Calculated properties

Task: estimate the r2SCAN+rVV10 result for the reaction In-O + H2O → In-OH + H-O of one molecule with one In-O bond in amorphous In2O3 network (activated complex at one 2.02 Å bond selected for a low-lying TS, attacked In centre with 6 O ligands, departing O linked to 3 In at 98° and 138° to that bond) (remark: a learned potential made the glass; other bonds change too; the attacked bond doesn't fully break).
Answer: distance from the attacked In to the leaving O 2.13 Å, distance from the attacked In to the molecule's O 2.37 Å, distance from the molecule's O to the transferred H 1.47 Å and distance from the leaving O to the transferred H 1.03 Å

Task: estimate the r2SCAN+rVV10 result for the reaction In-O + H2O → In-OH + H-O of one molecule with one In-O bond in amorphous InGaZnO4 network (at one 2.09 Å bond picked as typical, with the attacked In bonded to 5 O, and the leaving O to 1 Ga, 1 Zn and 1 In at angles of 102° and 137° to the bond, with the molecule beside it, before it reacts) (remark: a learned potential made the glass; other bonds change too).
Answer: distance from the attacked In to the leaving O 2.15 Å, distance from the attacked In to the molecule's O 4.00 Å, distance from the molecule's O to the transferred H 1.03 Å and distance from the leaving O to the transferred H 1.51 Å